Computed values

Hf2RuSi2 [P4/mbm, tetragonal], neutral Hf vacancy defect (v(Hf)), 30-atom simulation cell, with respect to the elemental phases; MACE-MPA-0 (machine-learned potential); E_form 3.14 eV
AsMoP [C2/m, monoclinic], neutral Mo-on-As antisite defect (Mo(As)), 36-atom simulation cell, with respect to the elemental phases; HSE (remark: doubtful: it includes the strain energy of another functional's geometry); E_form 2.55 eV
BrSSb [C2/m, monoclinic], neutral Br vacancy defect (v(Br)), 36-atom simulation cell, with respect to the elemental phases; r2SCAN+D3(BJ); E_form 2.61 eV
Mo8NbSi6V [C2, monoclinic], neutral Nb-on-Mo antisite defect (Nb(Mo)), 32-atom simulation cell, with respect to the elemental phases; PET-OMat-S (machine-learned potential); E_form -0.36 eV
Ca2Se4Sn [Cmmm, orthorhombic], neutral Se vacancy defect (v(Se)) (4-fold site), 28-atom simulation cell, with respect to the elemental phases; HSE (remark: doubtful: it includes the strain energy of another functional's geometry); E_form 1.49 eV
Cr2GeMnSe6 [R3, rhombohedral], neutral Cr vacancy defect (v(Cr)) (site 1 of 2), 30-atom simulation cell, with respect to the elemental phases; r²SCAN; E_form 2.76 eV
NS3Se3Y8 [R-3m, rhombohedral], neutral Se vacancy defect (v(Se)), 30-atom simulation cell, with respect to the elemental phases; LDA (remark: doubtful: it includes the strain energy of another functional's geometry); E_form 4.46 eV
CrMg6NiO8 [P4/mmm, tetragonal], neutral Mg vacancy defect (v(Mg)) (site 2 of 3), 32-atom simulation cell, with respect to the elemental phases; r²SCAN (remark: doubtful); E_form 2.52 eV
Ni5PdSe8 [I-4m2, tetragonal], neutral Se self-interstitial (Se(i)), 28-atom simulation cell, with respect to the elemental phases; r²SCAN; E_form 2.20 eV
Ba2BiNbO6 [R3, rhombohedral], neutral Ba vacancy defect (v(Ba)) (site 1 of 2), 30-atom simulation cell, with respect to the elemental phases; LDA (remark: doubtful: it includes the strain energy of another functional's geometry); E_form 7.40 eV
TaWCr4 [F-43m], neutral Ta vacancy, 24-atom cell, from the pure elements; GGA-PBEsol; E_form 4.06 eV
CdPb2SSe2 [Imm2, orthorhombic], neutral Pb vacancy defect (v(Pb)) (site 1 of 2), 30-atom simulation cell, with respect to the elemental phases; GGA-PBEsol; E_form 1.89 eV
IrRuScTa [F-43m, cubic], neutral Sc vacancy defect (v(Sc)), 32-atom simulation cell, with respect to the elemental phases; r2SCAN+SOC; E_form 2.11 eV
MgSc2InN [P4/mmm], neutral In vacancy, 30-atom cell, from the pure elements; WC (remark: doubtful: it includes the strain energy of another functional's geometry); E_form 3.36 eV
Hf2Zr2TiSe10 [P3m1], neutral Zr-on-Hf antisite (site 1 of 2), 45-atom cell, from the pure elements; mBEEF (remark: doubtful: it includes the strain energy of another functional's geometry); E_form -0.13 eV
GeMoNi14 [P4/mmm, tetragonal], neutral Ni vacancy defect (v(Ni)) (site 1 of 5), 32-atom simulation cell, with respect to the elemental phases; GGA-PBEsol; E_form 1.50 eV
Mo12PtSi3 [Pmmm], neutral Mo vacancy (site 4 of 5), 32-atom cell, from the pure elements; GGA-PBEsol; E_form 2.75 eV
La5Pb3Sb [P63/mcm, hexagonal], neutral La vacancy defect (v(La)) (7-fold site), 36-atom simulation cell, with respect to the elemental phases; HSE (remark: doubtful: it includes the strain energy of another functional's geometry); E_form 3.06 eV
AuCZr2 [P63/mmc, hexagonal], neutral C vacancy defect (v(C)), 32-atom simulation cell, with respect to the elemental phases; GGA-PBEsol; E_form 2.36 eV
AgO4SrV [P21/m, monoclinic], neutral Ag vacancy defect (Va(Ag)), 28-atom simulation cell, with respect to the elemental phases; GGA-PBEsol; E_form 0.65 eV
PPt3Se4Y8 [R-3m, rhombohedral], neutral Se vacancy defect (v(Se)) (site 2 of 2), 32-atom simulation cell, with respect to the elemental phases; GGA-PBEsol; E_form 4.28 eV
H16Mg7Ti [Fm-3m, cubic], neutral Mg vacancy defect (v(Mg)) (site 1 of 2), 24-atom simulation cell, with respect to the elemental phases; BLYP (remark: doubtful: it includes the strain energy of another functional's geometry); E_form 1.52 eV
AsNbO4 [Pc, monoclinic], neutral As-on-Nb antisite defect (As(Nb)), 24-atom simulation cell, with respect to the elemental phases; MACE-MPA-0+D3(BJ) (machine-learned potential); E_form 5.58 eV
ordered In0.125Ga0.875P0.625As0.375 [Cm, monoclinic], neutral P vacancy defect (v(P)) (site 5 of 5), 32-atom simulation cell, with respect to the elemental phases; MS-B86bl (remark: doubtful: it includes the strain energy of another functional's geometry); E_form 3.08 eV